At the r2SCAN on HSE06 geometries level, substitutional chlorine on the carbon site paired with substitutional phosphorus on the silicon site (ClC–PSi) in 4H-carborundum (4H polytype, charge -1, spin 1/2, on the hexagonal site of C and the quasi-cubic site of Si, about C1 symmetry, nucleus: C with 4 Si at 1.83 to 1.89 Å, 1.83 Å from the atom with the most spin) (remark: in a test radical the isotropic part was over 25% off the all-electron value) shows an isotropic ¹³C hyperfine coupling a of 31.2 MHz and an axial ¹³C hyperfine coupling b (A∥ = a + 2b) of 2.63 MHz.
According to hybrid DFT (HSE06), substitutional indium (InC) in cubic diamond (carbon) (charge +1, spin 1, about C3v symmetry, nucleus: C with 4 C at 1.52 to 1.54 Å, 3.67 Å from the atom with the most spin, mean of 6 alike) has an isotropic ¹³C hyperfine coupling a of 2.74 MHz, an axial ¹³C hyperfine coupling b (A∥ = a + 2b) of 0.97 MHz, a net spin on the atom (in its Voronoi cell) of 0.012 electrons, a net s spin on the atom (in its PAW sphere) of 0.001 electrons and a net p spin on the atom (in its PAW sphere) of 0.008 electrons.